Simulation summary

crystal, system, theory, effective coordination number of zinc, average first-shell bond length of Zn [Å], effective coordination number of magnesium, average first-shell bond length of Mg [Å], effective coordination number of sulfur, average first-shell bond length of S [Å]
w-ZnS:Mg with Mg at 50% of cation sites, "zero stress, one Zn24Mg24S48 special quasirandom structure (SQS)", r2SCAN+rVV10, 4.0, 2.343, 4.0, 2.431, 4.0, 2.383